DFT results

Crystal; Space group; Theory; Energy relative to the P21 phase [meV/atom]
ZrHfO₄; Cmmm, orthorhombic; MACE-MPA-0 (machine-learned potential); 34.40